First-principles data

Compound  Case  Theory  Remark  Result
H at an interstitial site in amorphous In-Zn oxide (In:Zn = 1:2 at. ratio)  156-atom sample no. 5  HSE06 (relaxed in HSE06) + transition-state theory with r²SCAN prefactors  a learned potential made the glass; the activation energy is too high, to judge by measurements  activation energy of the defect's diffusivity (charge +1, 100 to 400 °C) 1.31 eV; log10 of the diffusivity's Arrhenius prefactor in cm²/s (charge +1, 100 to 400 °C) -0.5
low-density amorphous InGaZnO4 (mass density 5.53 g/cm³) containing an H_i defect  168-atom sample no. 6  HSE06 + transition-state theory with r²SCAN prefactors  a learned potential made the glass; the activation energy is too high, to judge by measurements  activation energy of the defect's diffusivity (charge +1, 100 to 400 °C) 1.24 eV; log10 of the diffusivity's Arrhenius prefactor in cm²/s (charge +1, 100 to 400 °C) -3.1
an O vacancy in amorphous In-Ga-Zn oxide (In:Ga:Zn = 2:1:2)  161-atom sample no. 4  HISS + transition-state theory with r²SCAN prefactors  a learned potential made the glass; not checked against measurements; corrected for the glass's own relaxation  activation energy of the defect's diffusivity (charge +2, 100 to 400 °C) 1.62 eV; log10 of the diffusivity's Arrhenius prefactor in cm²/s (charge +2, 100 to 400 °C) -1.6
oxygen vacancy (V_O) in amorphous indium gallium oxide with In:Ga = 1:2  mean over samples  HSE06 (relaxed in HSE06) + transition-state theory with r²SCAN prefactors  a learned potential made the glass; not checked against measurements  activation energy of the defect's diffusivity (charge +2, 100 to 400 °C) 1.48 eV
oxygen vacancy (V_O) in amorphous indium gallium oxide with In:Ga = 2:1  180-atom sample no. 3  r²SCAN + transition-state theory  a learned potential made the glass; not checked against measurements  activation energy of the defect's diffusivity (charge +2, 100 to 400 °C) 1.01 eV; log10 of the diffusivity's Arrhenius prefactor in cm²/s (charge +2, 100 to 400 °C) -0.7
interstitial H in amorphous In-Ga-Zn oxide (In:Ga:Zn = 2:2:1)  168-atom sample no. 7  HISS + transition-state theory with r²SCAN prefactors  a learned potential made the glass; the activation energy is too high, to judge by measurements  activation energy of the defect's diffusivity (charge +1, 100 to 400 °C) 1.30 eV; log10 of the diffusivity's Arrhenius prefactor in cm²/s (charge +1, 100 to 400 °C) -1.1
H_i in a-In-Ga-Zn-O (In:Ga:Zn = 3:1:1)  mean over samples  HISS + transition-state theory with r²SCAN prefactors  a learned potential made the glass; the activation energy is too high, to judge by measurements  activation energy of the defect's diffusivity (charge +1, 100 to 400 °C) 1.35 eV
H at an interstitial site in amorphous Ga-Zn oxide (Ga:Zn = 5:1 at. ratio)  174-atom sample no. 6  HISS + transition-state theory with r²SCAN prefactors  a learned potential made the glass; the activation energy is too high, to judge by measurements  activation energy of the defect's diffusivity (charge +1, 100 to 400 °C) 2.11 eV; log10 of the diffusivity's Arrhenius prefactor in cm²/s (charge +1, 100 to 400 °C) 0.1
an O vacancy in amorphous Ga2O3  180-atom sample no. 8  HISS + transition-state theory with r²SCAN prefactors  a learned potential made the glass; not checked against measurements; the highest saddle's energy is only estimated  activation energy of the defect's diffusivity (charge +2, 100 to 400 °C) 1.58 eV; log10 of the diffusivity's Arrhenius prefactor in cm²/s (charge +2, 100 to 400 °C) -1.7
H_i in a-In-Ga-Zn-O (In:Ga:Zn = 5:1:6)  162-atom sample no. 3  HSE06 + transition-state theory with r²SCAN prefactors  a learned potential made the glass; the activation energy is too high, to judge by measurements  activation energy of the defect's diffusivity (charge +1, 100 to 400 °C) 1.26 eV; log10 of the diffusivity's Arrhenius prefactor in cm²/s (charge +1, 100 to 400 °C) -1.2
oxygen vacancy in amorphous In–Ga–Zn–O (In:Ga:Zn = 2:1:1)  171-atom sample no. 3  DD-PBE0 + transition-state theory with r²SCAN prefactors  a learned potential made the glass; not checked against measurements  activation energy of the defect's diffusivity (charge +2, 100 to 400 °C) 1.31 eV; log10 of the diffusivity's Arrhenius prefactor in cm²/s (charge +2, 100 to 400 °C) -0.2
oxygen vacancy (V_O) in amorphous indium gallium oxide with In:Ga = 1:5  180-atom sample no. 1  DD-PBE0 + transition-state theory with r²SCAN prefactors  a learned potential made the glass; not checked against measurements  activation energy of the defect's diffusivity (charge +2, 100 to 400 °C) 1.62 eV; log10 of the diffusivity's Arrhenius prefactor in cm²/s (charge +2, 100 to 400 °C) -1.7
H at an interstitial site in amorphous In-Zn oxide (In:Zn = 5:1 at. ratio)  174-atom sample no. 5  DD-PBE0 + transition-state theory with r²SCAN prefactors  a learned potential made the glass; the activation energy is too high, to judge by measurements  activation energy of the defect's diffusivity (charge +1, 100 to 400 °C) 1.35 eV; log10 of the diffusivity's Arrhenius prefactor in cm²/s (charge +1, 100 to 400 °C) -0.4
oxygen vacancy in amorphous In–Ga–Zn–O (In:Ga:Zn = 10:1:1)  177-atom sample no. 3  HISS + transition-state theory with r²SCAN prefactors  a learned potential made the glass; not checked against measurements; the highest saddle's energy is only estimated; corrected for the glass's own relaxation  activation energy of the defect's diffusivity (charge +2, 100 to 400 °C) 1.48 eV; log10 of the diffusivity's Arrhenius prefactor in cm²/s (charge +2, 100 to 400 °C) -1.3
interstitial H in amorphous In-Zn oxide (In:Zn = 1:5)  mean over samples  r²SCAN + transition-state theory  a learned potential made the glass; the activation energy is too high, to judge by measurements  activation energy of the defect's diffusivity (charge +1, 100 to 400 °C) 1.09 eV
oxygen vacancy in amorphous In–Ga–Zn–O (In:Ga:Zn = 1:4:1)  174-atom sample no. 8  r²SCAN + transition-state theory  a learned potential made the glass; not checked against measurements  activation energy of the defect's diffusivity (charge +2, 100 to 400 °C) 1.07 eV; log10 of the diffusivity's Arrhenius prefactor in cm²/s (charge +2, 100 to 400 °C) -1.7
interstitial H in amorphous In-Ga-Zn oxide (In:Ga:Zn = 3:1:2)  168-atom sample no. 4  HSE06 + transition-state theory with r²SCAN prefactors  a learned potential made the glass; the activation energy is too high, to judge by measurements  activation energy of the defect's diffusivity (charge +1, 100 to 400 °C) 1.20 eV; log10 of the diffusivity's Arrhenius prefactor in cm²/s (charge +1, 100 to 400 °C) -1.0
H_i in a-In-Ga-Zn-O (In:Ga:Zn = 1:1:2)  162-atom sample no. 1  DD-PBE0 + transition-state theory with r²SCAN prefactors  a learned potential made the glass; the activation energy is too high, to judge by measurements  activation energy of the defect's diffusivity (charge +1, 100 to 400 °C) 1.21 eV; log10 of the diffusivity's Arrhenius prefactor in cm²/s (charge +1, 100 to 400 °C) -1.6
interstitial H in amorphous In-Zn oxide (In:Zn = 1:1)  162-atom sample no. 7  DD-PBE0 + transition-state theory with r²SCAN prefactors  a learned potential made the glass; the activation energy is too high, to judge by measurements  activation energy of the defect's diffusivity (charge +1, 100 to 400 °C) 1.14 eV; log10 of the diffusivity's Arrhenius prefactor in cm²/s (charge +1, 100 to 400 °C) -1.5
an O vacancy in amorphous In-Ga-Zn oxide (In:Ga:Zn = 4:1:1)  174-atom sample no. 2  DD-PBE0 + transition-state theory with r²SCAN prefactors  a learned potential made the glass; not checked against measurements; the highest saddle's energy is only estimated; corrected for the glass's own relaxation  activation energy of the defect's diffusivity (charge +2, 100 to 400 °C) 1.49 eV; log10 of the diffusivity's Arrhenius prefactor in cm²/s (charge +2, 100 to 400 °C) -1.6
oxygen vacancy (V_O) in amorphous indium zinc oxide with In:Zn = 1:3  153-atom sample no. 3  HSE06 + transition-state theory with r²SCAN prefactors  a learned potential made the glass; not checked against measurements; the highest saddle's energy is only estimated  activation energy of the defect's diffusivity (charge +2, 100 to 400 °C) 1.65 eV; log10 of the diffusivity's Arrhenius prefactor in cm²/s (charge +2, 100 to 400 °C) -1.3
a-In2O3 with interstitial H  180-atom sample no. 6  HSE06 + transition-state theory with r²SCAN prefactors  a learned potential made the glass; the activation energy is too high, to judge by measurements  activation energy of the defect's diffusivity (charge +1, 100 to 400 °C) 1.32 eV; log10 of the diffusivity's Arrhenius prefactor in cm²/s (charge +1, 100 to 400 °C) -1.5
oxygen vacancy (V_O) in amorphous indium gallium oxide with In:Ga = 3:1  180-atom sample no. 3  HSE06 (relaxed in HSE06) + transition-state theory with r²SCAN prefactors  a learned potential made the glass; not checked against measurements  activation energy of the defect's diffusivity (charge +2, 100 to 400 °C) 1.28 eV; log10 of the diffusivity's Arrhenius prefactor in cm²/s (charge +2, 100 to 400 °C) -1.2
H_i in a-In-Ga-Zn-O (In:Ga:Zn = 1:1:4)  mean over samples  HSE06 (relaxed in HSE06) + transition-state theory with r²SCAN prefactors  a learned potential made the glass; the activation energy is too high, to judge by measurements  activation energy of the defect's diffusivity (charge +1, 100 to 400 °C) 1.18 eV